crystal & space group & system & functional & calculated electronic band gap [eV] & observed \\
\hline
ordered CdSe$_{0.5}$S$_{0.5}$ & Cm & - & HSE06@PBE & 1.71 & - \\
Al$_3$AsP$_2$ & I-4m2 & - & B3PW91 & 2.68 & - \\
ordered Ga$_{0.5}$Al$_{0.5}$Sb & P-4m2 & - & HSE06@PBE & 1.29 & - \\
3C-silicon carbide & - & +3% biaxial strain parallel to (110) & GW (G0W0 from PBEsol) & 1.97 & unstrained SiC (3C, F-43m): band gap = 2.2 eV (298 K) \\